Simulation summary

| crystal | space group | functional | result |
|---|---|---|---|
| Tl₂Ca₂US₆ | C2/m | r2SCAN+rVV10 | average volume per atom 27.5 Å³ per atom |
| SrNiBi$_2$ | C2/m | r2SCAN+rVV10 | Fermi-level DOS projected onto Sr 4d orbitals (per eV per Sr atom) 0.39; Fermi-level DOS projected onto Ni 3d orbitals (per eV per Ni atom) 0.80; Fermi-level DOS projected onto Bi 6s orbitals (per eV per Bi atom) 0.021; Fermi-level DOS projected onto Bi 6p orbitals (per eV per Bi atom) 0.51 |
| NaSr$_2$PuO$_6$ | P2$_1$/c | r2SCAN+U | magnetic polarization J 0.079 T |
| RhCuGa$_2$ | I$\bar{4}$m2 | DFT-r2SCAN | C$_{11}$ 225 GPa; C$_{12}$ 193 GPa; C$_{13}$ 104 GPa; C$_{33}$ 243 GPa; C$_{44}$ 65.7 GPa; C$_{66}$ 109 GPa |